Relaxed structures from a DFT study of the reaction SiH3CH3* → SiH2CH3* + H* on Si-terminated C54-TiSi2(111) precovered with 3.7 N(CH3)2 per nm²

They can include metastable forms and reference structures, such as a clean host or a free molecule. Learned potentials proposed many of the starting structures, and made any amorphous part.

A slab (C10H30N5Si48Ti24), relaxed in rev-vdW-DF2 with the first 30 atoms held:
117
Lattice="11.8869 0 0 -3.2621 11.4608 0 0 0 25" pbc="T T F"
Si 0.07 2.651 6
Si 6.014 2.651 6
Si 2.945 6.471 6
Si 8.889 6.471 6
Si -0.123 10.292 6
Si 5.82 10.292 6
Si 3.042 1.896 6.934
Si 8.986 1.896 6.934
Si -0.026 5.716 6.934
Si 5.917 5.716 6.934
Si 2.849 9.536 6.934
Si 8.792 9.536 6.934
Ti 5.072 0.384 7.256
Ti 11.016 0.384 7.256
Ti 2.004 4.204 7.256
Ti 7.947 4.204 7.256
Ti -1.065 8.024 7.256
Ti 4.879 8.024 7.256
Ti -0.968 3.448 8.19
Ti 4.975 3.448 8.19
Ti 1.907 7.269 8.19
Ti 7.85 7.269 8.19
Ti -1.162 11.089 8.19
Ti 4.782 11.089 8.19
Si 1.062 1.936 8.512
Si 7.005 1.936 8.512
Si 3.937 5.757 8.512
Si 9.88 5.757 8.512
Si 0.868 9.577 8.512
Si 6.812 9.577 8.512
Si 3.788 8.848 9.445
Si 3.979 1.201 9.456
Si 9.937 1.212 9.459
Si 0.917 5.022 9.451
Si 6.875 5.031 9.458
Si -2.14 8.827 9.456
Si 2.932 3.457 9.72
Si 8.864 3.463 9.73
Si -0.133 7.272 9.727
Si 5.799 7.269 9.71
Si 2.722 11.106 9.742
Si 8.681 11.078 9.725
Si -0.041 2.702 10.555
Si 5.904 2.731 10.57
Si 2.807 6.513 10.579
Si 8.773 6.495 10.579
Si 5.699 10.346 10.559
Si -0.232 10.369 10.575
Ti 7.923 1.183 11.106
Ti -1.061 4.99 11.142
Ti 4.87 5.023 11.122
Ti 1.81 8.829 11.129
Ti 7.748 8.831 11.149
Ti 1.987 1.199 11.161
Ti 10.935 0.41 11.895
Ti 1.889 4.219 11.884
Ti -1.149 8.02 11.914
Ti 4.724 8.007 11.862
Ti 4.98 0.381 12.019
Ti 7.845 4.232 11.979
Si 9.875 2.696 12.15
Si 3.938 2.761 12.223
Si 6.751 6.56 12.213
Si -2.207 10.372 12.229
Si 3.826 10.354 12.22
Si 0.898 6.525 12.254
Si 6.267 2.383 12.919
Si 0.099 10 12.928
Si 9.091 6.416 12.956
Si 6.107 10.014 13.045
Si 0.247 2.597 13.124
Si 3.214 6.304 13.143
N 7.127 3.458 14.101
N 0.92 11.089 14.123
H 2.599 1.042 14.268
H 5.53 4.842 14.338
H 8.641 1.993 14.429
H 2.434 9.64 14.512
H 8.218 8.901 14.59
N 6.421 9.982 14.782
H 0.068 0.441 14.949
C 3.356 0.567 14.904
N 0.164 2.541 14.887
C 6.341 4.392 14.923
N 3.47 6.142 14.869
H 4.67 7.863 14.934
C 8.114 2.789 14.972
C 1.857 10.411 15.041
H 2.417 4.338 15.062
H 0.045 4.634 15.096
H 4.732 11.136 15.233
H 3.999 1.36 15.326
H 8.854 3.53 15.316
H 6.999 5.196 15.295
C 7.522 9.244 15.37
H 2.557 11.154 15.459
C -0.096 1.31 15.604
C 4.214 7.131 15.62
H 2.851 0.04 15.735
C -0.096 3.721 15.691
C 2.903 5.098 15.692
C 5.498 10.542 15.748
H 5.906 3.865 15.793
H 7.614 2.35 15.858
H 7.157 8.35 15.917
H 1.307 9.936 15.876
H 10.746 1.268 15.976
H 10.752 3.721 16.079
H 8.083 9.87 16.09
H 5.026 6.662 16.212
H 3.689 4.592 16.288
H 3.56 7.677 16.332
H 4.989 9.753 16.338
H 2.155 5.5 16.404
H 0.571 1.214 16.484
H 6.025 11.2 16.465
H 0.575 3.762 16.57
